Calculated properties

With r²SCAN, we obtain for RbSi2O4(OH) [Pna21] an O 2p orbital occupancy per atom of 5.2 and an O 2p-band center vs. VBM (occupied states) of -2.63 eV.
Calculations on SrAgSbSe3 [P21/m] with r2SCAN+rVV10 yield an Ag 4d orbital occupancy per atom of 9.8, an Ag 4d-band center vs. VBM (occupied states) of -3.82 eV, a Sb 5s orbital occupancy per atom of 2.0, a Sb 5s-band center vs. VBM (occupied states) of -8.29 eV, a Sb 5p orbital occupancy per atom of 2.4 and a Se 4p orbital occupancy per atom of 4.9.
Calculations on Y2Au3Ga2 [C2/m] with r²SCAN yield an Y 4d orbital occupancy per atom of 2.1, an EF-referenced center of mass of the occupied Y 4d partial DOS of -2.45 eV, an Au 5d orbital occupancy per atom of 9.6, an EF-referenced center of mass of the occupied Au 5d partial DOS of -5.08 eV, a Ga 4s orbital occupancy per atom of 1.3 and an EF-referenced center of mass of the occupied Ga 4s partial DOS of -6.73 eV.
Calculations on Mg2RhAg [P4/mmm] with r²SCAN yield a Rh 4d orbital occupancy per atom of 8.9, an EF-referenced center of mass of the occupied Rh 4d partial DOS of -2.06 eV, an Ag 4d orbital occupancy per atom of 9.9 and an EF-referenced center of mass of the occupied Ag 4d partial DOS of -5.71 eV.
With r²SCAN, we obtain for Pb5(AsO4)3Cl [P63/m] an As 4p orbital occupancy per atom of 1.2, an As 4p-band center vs. VBM (occupied states) of -4.76 eV, an O 2p orbital occupancy per atom of 4.9, an O 2p-band center vs. VBM (occupied states) of -2.61 eV, a Cl 3p orbital occupancy per atom of 5.5 and a Cl 3p-band center vs. VBM (occupied states) of -1.53 eV.
With r²SCAN, we obtain for Na8PbSi6O18 [R-3m] an O 2p orbital occupancy per atom of 5.2 and an O 2p-band center vs. VBM (occupied states) of -2.16 eV.
Calculations on Hf6TiSb2 [P-62m] with r²SCAN yield a Sb 5p orbital occupancy per atom of 3.7 and an EF-referenced center of mass of the occupied Sb 5p partial DOS of -4.07 eV.
Calculations on NaH6TeO6F [R3] with r2SCAN+rVV10 yield a H 1s orbital occupancy per atom of 0.3, a H 1s-band center vs. VBM (occupied states) of -5.49 eV, a Te 5s orbital occupancy per atom of 0.7, a Te 5s-band center vs. VBM (occupied states) of -9.79 eV, a Te 5p orbital occupancy per atom of 1.4 and a Te 5p-band center vs. VBM (occupied states) of -5.35 eV.
Calculations on Hf2Ni2Ir [P4/mbm] with r²SCAN yield a Hf 5d orbital occupancy per atom of 3.1, an EF-referenced center of mass of the occupied Hf 5d partial DOS of -2.81 eV, a Ni 3d orbital occupancy per atom of 8.8, an EF-referenced center of mass of the occupied Ni 3d partial DOS of -2.36 eV, an Ir 5d orbital occupancy per atom of 8.0 and an EF-referenced center of mass of the occupied Ir 5d partial DOS of -2.65 eV.
Calculations on Ca2ZnN2 [I4/mmm] with r²SCAN yield a Zn 3d orbital occupancy per atom of 9.9, a Zn 3d-band center vs. VBM (occupied states) of -7.14 eV, a N 2p orbital occupancy per atom of 4.8 and a N 2p-band center vs. VBM (occupied states) of -1.84 eV.
With r²SCAN, we obtain for Ca4GaSb [Pnma] a Ga 4s orbital occupancy per atom of 1.6, a Ga 4s-band center vs. VBM (occupied states) of -5.76 eV, a Ga 4p orbital occupancy per atom of 4.0, a Ga 4p-band center vs. VBM (occupied states) of -0.99 eV, a Sb 5s orbital occupancy per atom of 1.8 and a Sb 5s-band center vs. VBM (occupied states) of -9.43 eV.
With r²SCAN, we obtain for NH4LiBeF4 [Pna21] a N 2p orbital occupancy per atom of 4.2, a N 2p-band center vs. VBM (occupied states) of -5.36 eV, a H 1s orbital occupancy per atom of 0.4, a H 1s-band center vs. VBM (occupied states) of -5.38 eV, a F 2p orbital occupancy per atom of 5.7 and a F 2p-band center vs. VBM (occupied states) of -1.27 eV.